With DFT-HSE06, we obtain for an O vacancy plus 2 extra H atoms near the interface between (001)-oriented bixbyite In2O3 and an amorphous Al2O3 overlayer (depth into In2O3 (bixbyite) from interface 1: 0.0 Å) (remark: one site in one model; shallow levels aren't counted; the passivant doesn't stay bonded at the defect; a nearby site is lower; a lower state of another sort isn't counted; its depth differs with its charge) a lowest-energy charge state when the Fermi level lies at the valence band edge of bixbyite In2O3 of 4 e and a stable charge state with the Fermi level at the conduction band minimum of bixbyite In2O3 of 2 e.